* unsupported (101) slab of rutile TiO$_2$ (space group P42/mnm) containing 6 cation layers, 2×1 cell, with 7 H2O taken up on each face per 50 Å² cell: PBEsol on r²SCAN+rVV10 geometries (remark: not checked against measurements; these methods wrongly put other TiO2 phases below rutile) energy above the bulk rutile polymorph (P42/mnm) plus free H$_2$O at 0 K -265.8 meV per cation